DFT results

According to PBE0-D3(BJ), gaseous Ru(mmp)3 (mmp: 1-methoxy-2-methyl-2-propoxo) has a magnitude of the dipole moment of 2.65 D, an ε_HOMO of -4.74 eV, a calculated energy difference between the LUMO and the HOMO of 3.84 eV, a ZPVE of 1260.8 kJ mol⁻¹, a standard molar entropy S°_m(298 K) of 723 J/(mol K) and a calculated harmonic wavenumber of the strongest IR absorption band of 981 cm-1.
At the PBE0-D3(BJ) level, gaseous ZnMe(StBu) shows a magnitude of the dipole moment of 1.68 D, an ε_HOMO of -6.48 eV, a calculated energy difference between the LUMO and the HOMO of 5.96 eV, a ZPVE of 416.8 kJ mol⁻¹, a standard molar entropy S°_m(298 K) of 436 J/(mol K) and a calculated harmonic wavenumber of the strongest IR absorption band of 3097 cm-1.
According to scalar-relativistic r2SCAN, a pair of neutral Y and Lu atoms in vacuum (lowest state found, positive when the dipole vector (− to +) points toward Lu) has a μ at 2.4 Å separation of -0.76 D and a μ at 2.6 Å separation of -0.63 D.
According to ωB97X-D3(BJ), gaseous Ga(CH3CH)(C2H5)2 has a net dipole moment of 0.57 D.
At the ωB97M-V without VV10//ωB97X-D3(BJ) level, gaseous TaO(OH)3 (name: trihydroxooxotantalum) shows a net dipole moment of 0.17 D.
According to ωB97M-V without VV10//ωB97X-D3(BJ), gaseous SiMe2(NMe2) (name: (dimethylamido)dimethylsilicon) has a net dipole moment of 0.95 D.
At the scalar-relativistic r2SCAN level, an isolated pair of neutral Mg and Ni atoms (lowest electronic state found, positive if the Ni end is positive) shows a μ at 1 Å separation of -0.14 D, a μ at 1.1 Å separation of 0.15 D, a μ at 1.2 Å separation of 0.15 D, a μ at 1.3 Å separation of -0.03 D, a μ at 1.4 Å separation of -0.34 D and a μ at 1.5 Å separation of -0.68 D.
According to PBE0-D3(BJ), gaseous [B(CF3)3]2 (remark: a species has a lower, rearranged form) has a magnitude of the dipole moment of 3.24 D, an ε_HOMO of -10.48 eV, a calculated energy difference between the LUMO and the HOMO of 5.82 eV, a ZPVE of 250.3 kJ mol⁻¹, a standard molar entropy S°_m(298 K) of 743 J/(mol K) and a calculated harmonic wavenumber of the strongest IR absorption band of 1165 cm-1.